Simulation summary

CuPd<sub>7</sub> (space group Fmmm) by r²SCAN → incompressibility 182 GPa
Cu<sub>4</sub>LaBa<sub>3</sub> (space group P4/mmm) by PET-OMat-S (machine-learned potential) → lowest ω<sub>opt</sub>(Γ) (< 0 if imaginary) 21.80 1/cm
GaIn<sub>2</sub>La<sub>3</sub> (space group P-3m1) by r2SCAN+rVV10 → ΔE<sub>f</sub> -0.6 eV per atom
SnSTe (space group Pm), Pm ordering, 63% unlike pairs by HSE06 → computed bandgap 0.0 eV
AlGaCuNi (space group F-43m) by PBEsol → lowest ω<sub>opt</sub>(Γ) (< 0 if imaginary) 134.6 1/cm
NbTi<sub>2</sub>Sb (space group Ama2), -0.75% (001) biaxial strain by r²SCAN → computed bandgap 0.0 eV
SiSe<sub>2</sub> (space group P-3m1), (0001) biaxial strain, ε<sub>∥</sub> = +2.25%, ε<sub>⊥</sub> = 0 by r2SCAN+D3(BJ) (remark: doubtful) → hole effective mass (harmonic mean over directions) 0.994 m_0
InCr<sub>4</sub>Mo (space group F-43m) by HSE06 → electronic DOS in a window of about ±0.2 eV centered on the Fermi energy 0.419 states/eV per atom, G<sub>H</sub> 103.6 GPa, VRH Young's modulus 272.0 GPa, elastic stiffness coefficient c<sub>11</sub> 353.5 GPa, elastic stiffness coefficient c<sub>12</sub> 187.4 GPa, elastic stiffness coefficient c<sub>44</sub> 120.0 GPa